Within r2SCAN, the K_i defect in zinc-blende BP is found to have a dNN(K–B) at q = +1 of 2.33 angstrom.